First-principles data

- VMnSbO₆ in P2₁/c: r2SCAN+U modulus of rigidity 69 GPa, elastic modulus 175 GPa